First-principles data

PuMn4S8 (space group #166) | r2SCAN | net spin moment 1.5 μB per atom
Ga6Cr2Hf3 (space group #59) | r2SCAN | net spin moment 0.0 μB per atom
PtCuLa2O6 (space group #11) | r²SCAN+U | net spin moment 0.0 μB per atom
RuFeCaAs2 (space group #119) | r2SCAN | net spin moment 0.0 μB per atom